Simulation summary

## AgAlGeSe4 in I-4, at 600 K
r2SCAN+rVV10 results
phonon frequency below which 50% of the heat is carried for a grain size of 100 nm: 33 cm^-1
phonon frequency below which 90% of the heat is carried for a grain size of 100 nm: 82 cm^-1

## SSeSi in C2/m
r2SCAN+rVV10 and r2SCAN results
wavenumber of the most intense infrared band: 437 cm^-1
intensity of the strongest IR band: 831 km/mol
sum of infrared (IR) band intensities: 1051 km/mol
highest LO frequency of the IR-active modes: 584 cm^-1

## K1 O8 Pr1 Se2 in P21/c, at 300 K
r2SCAN meta-GGA results
third- to second-order force ratio F$_{3}$/F$_{2}$ in percent at classical thermal displacements: 16
percentage of the inverse lifetime of heat-carrying phonons due to four-phonon collisions: 17
coherence contribution to lattice thermal conductivity in percent: 32

## Bi$_{2}$O$_{6}$SrZr in R3, p-type carriers
HSE06 with spin–orbit coupling results
remark: The holes are so heavy that they may hop rather than move in bands, which the calculation assumes
300 K Seebeck coefficient when doped to 1e+18 carriers per cubic centimeter: 741 μV/K
300 K Seebeck coefficient when doped to 1e+19 carriers per cubic centimeter: 543 μV/K
300 K Seebeck coefficient when doped to 1e+20 carriers per cubic centimeter: 345 μV/K
300 K Seebeck coefficient when doped to 1e+21 carriers per cubic centimeter: 153 μV/K

## BaCuO$_{2}$ (barium cuprate) in Cmcm
r2SCAN and HSE06 results
wavenumber of the most intense infrared band: 366 cm^-1
intensity of the strongest IR band: 578 km/mol
sum of infrared (IR) band intensities: 1801 km/mol
highest LO frequency of the IR-active modes: 546 cm^-1

## CaBr2·6H2O in P321
r2SCAN+rVV10 and r2SCAN results
electron polaron coupling constant α: 3.01
electron polaron binding energy E$_{p}$: 134 meV
electron-polaron mass m$_{pol}$: 0.78 m0
hole Fröhlich coupling constant: 7.74
averaged LO-phonon energy E$_{LO}$: 43 meV

## BGaMg$_{2}$O$_{5}$ in Pbam
r2SCAN meta-GGA results
hole polaron binding energy (Fröhlich model): 538 meV
large-polaron binding energy for electrons: 144 meV

## F$_{6}$Ni$_{2}$Sr in P-31m, 300 K
r2SCAN+U results
lattice thermal conductivity: 4.4 W m-1 K-1
lattice thermal conductivity without isotope scattering: 4.4 W m-1 K-1
lattice thermal conductivity at a crystallite size of 100 nm: 3.3 W m-1 K-1
lattice contribution to the thermal diffusivity: 1.7 mm²/s
C$_{V}$ per unit volume: 2.57 MJ/(m³ K)
specific-heat-weighted anharmonic phonon linewidth in percent of frequency: 2.6

## BeAs2 in C2/c, at 600 K
r2SCAN meta-GGA results
lattice thermal conductivity along the a axis within a single 100 nm grain: 9.6 W m-1 K-1
single-grain lattice thermal conductivity κ$_{l}$ (b axis, 100 nm grain): 8.8 W m-1 K-1
lattice thermal conductivity along the c axis within a single 100 nm grain: 6.5 W m-1 K-1

## natroxalate (sodium oxalate), p-type carriers
HSE06 with spin–orbit coupling results
900 K Seebeck coefficient when doped to 1e+18 carriers per cubic centimeter: 863 μV/K
900 K Seebeck coefficient when doped to 1e+19 carriers per cubic centimeter: 665 μV/K
900 K Seebeck coefficient when doped to 1e+20 carriers per cubic centimeter: 466 μV/K
900 K Seebeck coefficient when doped to 1e+21 carriers per cubic centimeter: 266 μV/K

## Al$_{2}$Ge$_{4}$Sr$_{3}$ in C2/m, p-type carriers
r2SCAN with spin–orbit coupling results
remark: The undoped crystal's own electrons and holes change the coefficient by 10 μV/K or more up to 10¹⁹ per cm³ at 300 K, up to 10²⁰ at 600 K and up to 10²⁰ at 900 K, and the second set's often at heavier doping and lower temperature too. Those values, of which some even have their sign reversed, hang on the overlap, and on giving electrons and holes the same relaxation time. r2SCAN can close a real gap. HSE06 gives these bands no gap
300 K Seebeck coefficient when doped to 1e+18 carriers per cubic centimeter: 5 μV/K
300 K Seebeck coefficient when doped to 1e+19 carriers per cubic centimeter: 24 μV/K
300 K Seebeck coefficient when doped to 1e+20 carriers per cubic centimeter: 61 μV/K
300 K Seebeck coefficient when doped to 1e+21 carriers per cubic centimeter: 29 μV/K

## A15 AuTa$_{3}$
r2SCAN meta-GGA results
enthalpy of formation: -0.06 eV per atom

## AgO$_{2}$Pt in P2/m, 300 K
r2SCAN meta-GGA results
third- to second-order force ratio F$_{3}$/F$_{2}$ in percent at classical thermal displacements: 14
percentage of the inverse lifetime of heat-carrying phonons due to four-phonon collisions: 19
coherence contribution to lattice thermal conductivity in percent: 1

## Ni$_{2}$TaTe$_{3}$ in P2$_{1}$/m
r2SCAN+rVV10 results
average volume per atom: 22.8 Å³/atom

## SrNbAsO6 in P312
r2SCAN meta-GGA results
n (E ⊥ c): 2.046
refractive index n$_{c}$ (E ∥ c): 1.730

## Ca3LaMg8 in R3m
r2SCAN meta-GGA results
critical temperature T$_{c}$ (Coulomb pseudopotential μ* = 0.10): 0.00 K
critical temperature T$_{c}$ (Coulomb pseudopotential μ* = 0.16): 0.00 K